Simulation summary

the reaction O3* → O2* + O* on Ru(0001) precovered with 9.8 O per nm², 1.02 nm² cell by harmonic transition-state theory on RPBE//rev-vdW-DF2 (remark: an adsorbed state may be short-lived; it may split as it lands; no saddle was found on the path) → lg(k$_{fwd}$/s⁻¹) at 200 °C 13.0, lg(k$_{fwd}$/s⁻¹) at 300 °C 13.1, lg(k$_{fwd}$/s⁻¹) at 400 °C 13.1